First-principles data

Calculations on RbGa3S5 (P21) with DFT-HSE06 yield a theoretical energy band gap of 2.8 eV.
With DFT-r2SCAN, we obtain for YRh2GaB (Cmcm) a net spin moment of 0.0 Bohr magnetons per atom.
Calculations on Na5CoO2S (P4/mmm) with DFT-r2SCAN yield a net spin moment of 0.0 Bohr magnetons per atom.
Calculations on CsPdF5 (P-1) (non-spin-polarized) with r2SCAN+rVV10 yield a ρ of 4.75 g/cc and an atomisation energy per atom of 3.44 eV/atom.
Calculations on U4ON3 (Pm-3m) with DFT-r2SCAN yield an atomic volume of 14 Å³/atom.
Calculations on cadmium cyanamide (R-3m) with r2SCAN+rVV10 yield a ρ of 4.85 g/cc, an E_compound − E_competing phases of -27 meV/atom and an atomisation energy per atom of 4.71 eV/atom.
Calculations on AgB3S5 (P1) with r2SCANh yield a net spin moment of 0.0 Bohr magnetons per atom.
Measurements on FeWO4 (ferberite, P2/c) find a density of 7.51 g/cm³ (natural mineral). Calculations on iron tungstate (F-43m) with DFT-PBE yield a ρ of 3.19 g/cc, an E_compound − E_competing phases of 32 meV/atom, an atomisation energy per atom of 6.08 eV/atom and an electronic density of states at the Fermi level N(E_F) of 0.72 per eV per atom.
Calculations on YCo4As3 (P4/mmm) with DFT-PBE yield an atomic volume of 15 Å³/atom.
Calculations on Ba3Hf2O7 (I4/mmm) (non-spin-polarized) with DFT-HSE06 yield a theoretical energy band gap of 5.2 eV.
With r2SCANh, we obtain for CsBaPtAu (F-43m) a theoretical energy band gap of 0.3 eV.
Calculations on radium azide (C2/m) with r2SCAN, on the structure from r2SCAN, of the electrons alone yield a refractive index from the r2SCAN meta-GGA of 1.662 and an optical birefringence from the r2SCAN functional of 0.466.